Calculated properties

hydroxylated α-cristobalite SiO2(101) (single silanols, 4.9 OH/nm²), band of the Si-O stretch of OH bonded to Si (mixed with the bend of OH bonded to Si; motion of the slab's own bonds; 5 modes per cell) at the reacting site before the step O-H* + InMe3 → O-InMe2* + CH4, slab model with a cell area of 1.6 nm² / r2SCAN+rVV10 (remark: such values missed their lab check in r2SCAN+rVV10) / harmonic vibrational frequency (intensity-weighted average) 915 cm^-1 / harmonic frequency with H replaced by D 873 cm^-1